Task: estimate the LAK on r²SCAN geometries result for an In atom (neighbours O at 2.07, 2.12, 2.19, 2.23 and 2.35 Å; H at 1.91 Å; nearest metal Zn at 2.96 Å; 1.91 Å from the defect) at interstitial H (charge 0; as H on metal; nearest metals Zn at 1.7 Å, In at 1.9 Å, Ga at 2.8 Å, Zn at 2.8 Å and In at 2.9 Å) in amorphous InGaZnO4 (remark: a learned potential made the glass; the structure isn't a minimum in HSE06; this form is never the stable one in HSE06).
Answer: s-like net spin within the atom's PAW radius -0.002 electrons, p spin population ρp inside the atom's PAW sphere 0.004 electrons and atomic d spin population ρd within the PAW radius 0.022 electrons

Task: estimate the LAK on r²SCAN geometries result for a Ga atom (neighbours O at 1.84, 1.95, 2.02 and 2.06 Å; nearest metal Ga at 2.73 Å; 1.74 Å from the defect) with the most spin in its sphere at an O vacancy (charge +1; the missing O was bonded to 1 In and 2 Ga; nearest metals Ga at 1.7 Å, Ga at 1.8 Å, In at 2.5 Å, In at 3.5 Å and In at 3.8 Å) in a-In-Ga-O (cation ratio In:Ga = 1:1) (remark: a learned potential made the glass; this form is never the stable one in HSE06).
Answer: s-like net spin within the atom's PAW radius 0.071 electrons, p spin population ρp inside the atom's PAW sphere 0.083 electrons and atomic d spin population ρd within the PAW radius 0.009 electrons

Task: estimate the LAK on r²SCAN geometries result for an O atom (neighbours In at 2.15 Å (which has 6 O), In at 2.17 Å (6 O), In at 2.18 Å (5 O); 3.96 Å from the defect) at an O vacancy holding one H (charge 0; as H on metal; the missing O was bonded to 2 In and 1 Ga; nearest metals Ga at 1.6 Å, In at 2.2 Å, In at 2.7 Å, Ga at 3.1 Å and Ga at 3.4 Å) in a-In-Ga-O (cation ratio In:Ga = 1:2) (remark: a learned potential made the glass; this form is never the stable one in HSE06).
Answer: s-like net spin within the atom's PAW radius 0.012 electrons and p spin population ρp inside the atom's PAW sphere 0.063 electrons

Q: What does LAK on r²SCAN geometries give for an In atom (neighbours O at 2.06, 2.10, 2.11, 2.17 and 2.17 Å; nearest metal Zn at 3.07 Å; 4.1 Å from the defect) at an O vacancy (charge +1; the missing O was bonded to 3 In and 1 Zn; nearest metals In at 2.0 Å, Zn at 2.0 Å, In at 2.4 Å, In at 2.8 Å and Zn at 3.7 Å) in amorphous indium gallium zinc oxide with an atomic ratio of In:Ga:Zn = 1:1:2 (remark: a learned potential made the glass; this form is never the stable one in HSE06)?
A: The s-like net spin within the atom's PAW radius is 0.005 electrons, the p spin population ρp inside the atom's PAW sphere is 0.002 electrons and the atomic d spin population ρd within the PAW radius is 0.001 electrons.